DFT results

HSE06 run on c-silicon, Se_Si-Ga_Si complex, charge 0, spin 1/2, about C3v symmetry, nucleus: Se with 3 Si at 2.49 Å and 1 Ga at 2.63 Å, part of the defect, 2.49 Å from the atom with the most spin (remark: probably depends on the cell's size) finished: site spin magnetisation (Voronoi-cell integration) = 0.035 electrons, local s-channel spin population (PAW-sphere projection) = 0.038 electrons, PAW-sphere p spin population of the atom = -0.013 electrons, integrated d spin density inside the atomic PAW sphere = 0.002 electrons